DFT results

Q: What does scalar-relativistic r2SCAN give for an isolated pair of neutral Ga and Mo atoms (lowest electronic state found, positive if the Mo end is positive)?
A: The dipole moment (2.2 Å apart) is 1.10 D and the dipole moment (2.4 Å apart) is 1.25 D.

Task: estimate the PBE0-D3(BJ) result for gaseous Se(nPr)2.
Answer: dipole moment 1.73 D, HOMO energy -5.93 eV, calculated HOMO-LUMO gap 5.69 eV, zero-point energy 496.4 kJ/mol, standard entropy at 298 K 415 J/(mol K) and harmonic wavenumber of the strongest infrared band 3123 cm-1

Task: estimate the scalar-relativistic r2SCAN result for the isolated neutral He–Cu diatomic system (lowest electronic state found, positive when Cu carries the partial positive charge).
Answer: dipole moment (2 Å apart) -1.27 D, dipole moment (2.2 Å apart) -0.97 D, dipole moment (2.4 Å apart) -0.72 D, dipole moment (2.6 Å apart) -0.52 D and dipole moment (2.8 Å apart) -0.38 D

Task: estimate the ωB97M-V without VV10//ωB97X-D3(BJ) result for gaseous SeF4 (name: selenium tetrafluoride).
Answer: dipole moment 1.91 D